According to LAK on r2SCAN geometries, an O atom (bonded to 3 Ga; 2.76 Å from the defect) at an O vacancy with one H 2.8 Å away (charge -1; as H on metal; the missing O was bonded to 3 Ga; the metals nearest to the vacant site are Ga at 1.5 Å, Ga at 1.6 Å, Ga at 2.3 Å, Ga at 2.9 Å and Ga at 3.1 Å) in amorphous GaZnO_x (Ga/Zn = 5/1) (remark: such values missed their lab check; a learned potential made the glass; metals trap two of the electrons) has a C_Q(¹⁷O) of 5.79 MHz.